Computed values

r2SCAN with HSE06 band edges run on AgLa3SiSe7 in No. 173, Al at the Si position (Al_Si) (remark: further charges may be stable) finished: transition level above valence band (0/-1) = 0.22 eV, transition level below conduction band (0/-1) = 2.14 eV
DFT-HSE06 run on AlGaSb2 in No. 122, Mg at the Ga position (Mg_Ga) finished: transition level above valence band (0/-1) = 0.02 eV, transition level below conduction band (0/-1) = 1.39 eV